Simulation summary

WC run on orthorhombic Pb₅Se₂Te₃ (No. 71), (100) surface plane, t_film = 8.9 Å (remark: doubtful: the cells may differ in a second way, such as a distortion that only some of them made, so their differences needn't come from the stated change) finished: valence band maximum below the vacuum level = 4.64 eV